| crystal | system | theory | remark | vertical 0 → -1 transition level above the valence band maximum of monolayer MoS2 [eV] | structural relaxation energy after vertical charging, q = 0 to q = -1 [eV] | offset ΔQ of the potential energy minima in the configuration coordinate diagram, 0/-1 [amu^½ Å] |
|---|---|---|---|---|---|---|
| near-interfacial H_i defect in the a-HfO2/single-layer MoS2 heterostructure | 0.4 Å into the monolayer MoS2 from interface 2, bonded to 1 O at charge +1, bonded to 1 S at charge -1 | HSE06+D3(BJ) | one site in one model; a metastable level; this method missed its lab check | 1.97 | 0.25 | 1.9 |